{"formula": "orthorhombic YRuB2", "sg": "Pnma, No. 62", "xc": "r²SCAN", "shear modulus [GPa]": 115, "Young's modulus [GPa]": 288}
{"formula": "tetragonal LaAuTl2", "sg": "I4/mmm, No. 139", "xc": "r²SCAN", "shear modulus [GPa]": 18, "Young's modulus [GPa]": 48}
{"formula": "K2Hg3F8", "sg": "C2/m", "xc": "r²SCAN", "shear modulus [GPa]": 8, "Young's modulus [GPa]": 21}
{"formula": "triclinic InSe3", "sg": "P1, No. 1", "xc": "r²SCAN", "shear modulus [GPa]": 7, "Young's modulus [GPa]": 18}
{"formula": "hexagonal SrPtAs", "sg": "P63/mmc, No. 194", "xc": "r2SCAN+rVV10", "shear modulus [GPa]": 36, "Young's modulus [GPa]": 94}
{"formula": "V2Ru2Ge", "sg": "I4/mmm", "xc": "r²SCAN", "shear modulus [GPa]": 95, "Young's modulus [GPa]": 252}
{"formula": "Ti3TcRh2", "sg": "P-3m1", "xc": "r²SCAN", "shear modulus [GPa]": 85, "Young's modulus [GPa]": 224}
{"formula": "monoclinic Cu3AsSeS3", "sg": "Cm, No. 8", "xc": "r²SCAN", "shear modulus [GPa]": 33, "Young's modulus [GPa]": 86}
{"formula": "monoclinic In2SnBi2", "sg": "C2/m, No. 12", "xc": "r2SCAN+rVV10", "shear modulus [GPa]": 8, "Young's modulus [GPa]": 23}
{"formula": "rhombohedral Ce6PaO12", "sg": "R-3, No. 148", "xc": "r²SCAN", "shear modulus [GPa]": 59, "Young's modulus [GPa]": 154}
{"formula": "tetragonal Zr5Co4Ni", "sg": "P4/mmm, No. 123", "xc": "r²SCAN", "shear modulus [GPa]": 57, "Young's modulus [GPa]": 149}
{"formula": "orthorhombic VFe14Ge", "sg": "Cmmm, No. 65", "xc": "r²SCAN", "shear modulus [GPa]": 70, "Young's modulus [GPa]": 183}
{"formula": "tetragonal VFe6Ge", "sg": "P4/mmm, No. 123", "xc": "r²SCAN", "shear modulus [GPa]": 59, "Young's modulus [GPa]": 154}
{"formula": "rhombohedral NaNbO3", "sg": "R3c, No. 161", "xc": "r²SCAN", "shear modulus [GPa]": 53, "Young's modulus [GPa]": 138}
{"formula": "Pd3P", "sg": "Pnma", "xc": "r²SCAN", "shear modulus [GPa]": 36, "Young's modulus [GPa]": 101}
{"formula": "monoclinic Ni5Cu6", "sg": "C2/m, No. 12", "xc": "r²SCAN", "shear modulus [GPa]": 75, "Young's modulus [GPa]": 198}
{"formula": "monoclinic Co(IO3)2", "sg": "P21, No. 4", "xc": "r2SCAN+U", "shear modulus [GPa]": 22, "Young's modulus [GPa]": 54}
{"formula": "orthorhombic Ag2CrO4", "sg": "Pnma, No. 62", "xc": "r2SCAN+rVV10", "shear modulus [GPa]": 13, "Young's modulus [GPa]": 37}
{"formula": "trigonal LuSnSbO6", "sg": "P312, No. 149", "xc": "GGA-PBEsol", "shear modulus [GPa]": 78, "Young's modulus [GPa]": 200}
{"formula": "orthorhombic Ag2HgGeSeS3", "sg": "Pmn21, No. 31", "xc": "r²SCAN", "shear modulus [GPa]": 15, "Young's modulus [GPa]": 40}
{"formula": "CaAg4Al", "sg": "Cmmm", "xc": "r²SCAN", "shear modulus [GPa]": 30, "Young's modulus [GPa]": 80}
{"formula": "cubic Rb2PdF6", "sg": "Fm-3m, No. 225", "xc": "r2SCAN+rVV10", "shear modulus [GPa]": 11, "Young's modulus [GPa]": 29}
{"formula": "ZnInGeAs3", "sg": "Cm", "xc": "r2SCAN+rVV10", "shear modulus [GPa]": 36, "Young's modulus [GPa]": 92}
{"formula": "Lu2CoGe6", "sg": "C2/m", "xc": "r²SCAN", "shear modulus [GPa]": 67, "Young's modulus [GPa]": 166}
{"formula": "tetragonal Zr2WSi2", "sg": "P4/mbm, No. 127", "xc": "r²SCAN", "shear modulus [GPa]": 117, "Young's modulus [GPa]": 289}
{"formula": "Mn2TiO4 spinel", "sg": "Fd-3m, No. 227", "xc": "r2SCAN+U", "shear modulus [GPa]": 61, "Young's modulus [GPa]": 163}
{"formula": "rhombohedral InGeTe", "sg": "R-3m, No. 166", "xc": "r2SCAN+rVV10", "shear modulus [GPa]": 19, "Young's modulus [GPa]": 46}
{"formula": "orthorhombic Pd3Cu13", "sg": "Amm2, No. 38", "xc": "r²SCAN", "shear modulus [GPa]": 54, "Young's modulus [GPa]": 145}
{"formula": "K2Cd(CO3)2", "sg": "R-3m", "xc": "r²SCAN", "shear modulus [GPa]": 17, "Young's modulus [GPa]": 47}
{"formula": "tetragonal Y5SbTe4", "sg": "I4/mmm, No. 139", "xc": "r²SCAN", "shear modulus [GPa]": 27, "Young's modulus [GPa]": 71}
{"formula": "orthorhombic Tb2SeS2", "sg": "Immm, No. 71", "xc": "r²SCAN", "shear modulus [GPa]": 27, "Young's modulus [GPa]": 71}
{"formula": "monoclinic Ca3Cr2Si4O14", "sg": "C2/c, No. 15", "xc": "r²SCAN", "shear modulus [GPa]": 53, "Young's modulus [GPa]": 137}